Computed values

crystal, case, theory, remark, result
gaseous methyltrioxorhenium (ReO3Me), "Re atom (bonded to 3 O and C), free molecule", RPBE ΔSCF on r2SCAN+rVV10 geometries, "its lab check passed, but lacked some of these elements; its calibration, in a metal, may not carry over; less sure for a transition metal in a compound", Re 4f7/2 photoelectron peak position on a vacuum-referenced binding-energy scale calibrated with one experimental line 52.32 eV
clean Re(0001), surface Re atom (bonded to 12 Re; 2.1 Å below the surface's top heavy atom; one of 16 alike), r2SCAN ΔSCF on r2SCAN+rVV10 geometries, -, "Re 4f7/2 binding energy (referenced to the Fermi level, calibrated to one measured line) 40.33 eV; Re 4f7/2 core-level shift with respect to the substrate line -0.12 eV; initial-state contribution to the substrate-referenced rhenium 4f7/2 binding-energy shift -0.13 eV; screening component of the substrate-referenced rhenium 4f7/2 binding-energy shift 0.01 eV"